First-principles data

* Co2RhPt9 (P4/mmm, No. 123): DFT-r2SCAN 3d orbital population per Co atom (occupied states) 7.5, E_F-referenced center of mass of the occupied Co 3d partial DOS -2.84 eV, 4d orbital population per Rh atom (occupied states) 8.2, E_F-referenced center of mass of the occupied Rh 4d partial DOS -2.75 eV, 5d orbital population per Pt atom (occupied states) 8.9, E_F-referenced center of mass of the occupied Pt 5d partial DOS -3.62 eV
* RbMnZrSe3 (Cmcm, No. 63): r²SCAN+SOC magnetocrystalline anisotropy constant 0.0012 MJ/m³, magnetic anisotropy ΔE 0.0012 meV per magnetic atom
* Cd2OSe (I-42d, No. 122), H interstitial defect (H_i), growth conditions giving the lowest defect formation energy: r²SCAN with HSE06 band edges formation energy with the Fermi level at midgap -0.26 eV
* Sr2Ir3O9 (I23): DFT-r2SCAN Ir quadrupolar coupling magnitude 561 MHz, maximum iridium nuclear quadrupole resonance (NQR) frequency 310 MHz
* tetracarbonyldichloroosmium(II) (C2/c, No. 15), 189Os Mössbauer spectroscopy: r²SCAN+rVV10 quadrupole coupling eQV_zz at the Os site -11.30 mm/s, V_zz(Os) -15.9 ×10²¹ V/m², asymmetry parameter η of the Os EFG tensor 0.20
* AlOCl (Pmmn), holes: HSE06+SOC S at carrier concentration 1e+18 cm⁻³ and T = 900 K 845 uV/K, S at carrier concentration 1e+19 cm⁻³ and T = 900 K 647 uV/K, S at carrier concentration 1e+20 cm⁻³ and T = 900 K 449 uV/K, S at carrier concentration 1e+21 cm⁻³ and T = 900 K 256 uV/K
* WMoSeS3 (P3m1): HSE06+SOC σ_c/τ (undoped, 600 K) 5.4e-06 ×10¹⁸ per Ω m s, σ_c/τ (undoped, 900 K) 0.00044 ×10¹⁸ per Ω m s
* SiAs4Se8 (F-43m, No. 216), interstitial Se (Se_i): DFT-HSE06 (remark: further charges may be stable) E(4+/2+) - E_VBM 0.03 eV, E_CBM - E(4+/2+) 1.00 eV, E(2+/0) - E_VBM 0.34 eV, E_CBM - E(2+/0) 0.69 eV